Simulation summary

With r2SCAN, we obtain for InSb (Cmcm, No. 63) (+1% biaxial strain parallel to (010), zero out-of-plane strain) a mean nearest-neighbor separation of 2.975 angstrom, a minimum first-shell distance around Sb of 2.859 angstrom and a largest Sb–ligand distance in the first coordination shell of 4.130 angstrom. Calculations on delafossite ScAgO<sub>2</sub> with PBEsol yield an elastic stiffness coefficient c<sub>33</sub> of 356.3 GPa, an elastic stiffness coefficient c<sub>44</sub> of 12.30 GPa and an isotropic Poisson ratio (VRH) of 0.369.